Computed values

Compound; Space group; Case; Functional; Remark; Result
alpha-quartz silica; -; B–C complex (B(Si)–C(O)), charge 0, spin 1/2, about C1 symmetry, nucleus: O with 1 C at 1.38 Å and 1 Si at 1.63 Å, 1.38 Å from the atom with the most spin; r²SCAN on HSE06 geometries; in a test radical the isotropic part was over 25% off the all-electron value; "isotropic ¹⁷O hyperfine coupling a -29.6 MHz; axial ¹⁷O hyperfine coupling b (A∥ = a + 2b) -20.9 MHz"
IGZO; P2/m; N–Si complex (N(O)–Si(Ga)), Ga and Zn ordered in rows, charge +1, spin 1/2, on the O site with 2 Ga and 2 Zn at a mean 2.03 Å, about C1 symmetry, nucleus: O with 1 Ga at 1.85 Å and 2 Zn at 1.95 to 1.96 Å, 2.67 Å from the atom with the most spin; PBEsol on HSE06 geometries; -; "isotropic ¹⁷O hyperfine coupling a -26.1 MHz; axial ¹⁷O hyperfine coupling b (A∥ = a + 2b) -13.3 MHz; quadrupole coupling eQVzz/h of ¹⁷O 3.40 MHz; net spin on the atom (in its Voronoi cell) 0.082 electrons"
corundum (alumina); -; Al vacancy, charge -2, spin 1/2, about C1 symmetry, nucleus: O with 4 Al at 1.86 to 2.04 Å, 2.5 Å from the atom with the most spin; r²SCAN on HSE06 geometries; in a test radical the isotropic part was over 25% off the all-electron value; "isotropic ¹⁷O hyperfine coupling a -20.8 MHz; axial ¹⁷O hyperfine coupling b (A∥ = a + 2b) -21.3 MHz"
monoclinic hafnium oxide; -; substitutional La impurity at the Hf site, charge +2, spin 3/2, about C1 symmetry, nucleus: O with 3 Hf at 2.13 to 2.28 Å and 1 O at 2.37 Å, with the most spin; HSE06 hybrid DFT; a lower, rearranged state exists; "isotropic ¹⁷O hyperfine coupling a -15.1 MHz; axial ¹⁷O hyperfine coupling b (A∥ = a + 2b) -40.3 MHz; quadrupole coupling eQVzz/h of ¹⁷O -14.1 MHz; field-gradient asymmetry η 0.18; net spin on the atom (in its Voronoi cell) 0.809 electrons; net s spin on the atom (in its PAW sphere) 0.012 electrons"